DFT results

Compound & Space group & Method & Result \\
\hline
Ca4Ag3F12 & Im-3 & DFT (r2SCAN) & mean phonon frequency 206 cm-1; Debye temperature of the mean phonon frequency 395 K; widest phonon gap 13 cm-1; zero point energy 38.3 meV/atom; isochoric specific heat at 298 K 0.601 J/(g K) \\
NbS4 & C2/c & r2SCAN+rVV10 & mean phonon frequency (Nb) 231 cm-1; mean phonon frequency (S) 271 cm-1 \\